CaY2Ru(110) slab (P4/mmm), thickness t = 9.6 Å / HSE06 / electronic density of states near the Fermi level (within about 0.2 eV): 0.761 states/eV per atom